In2Ga2AlP4Sb (space group Pm, monoclinic)
functional: PBEsol
enthalpy of mixing ΔH_mix from the R3m end members In4AlP4Sb and Ga4AlP4Sb: 11.00 meV/atom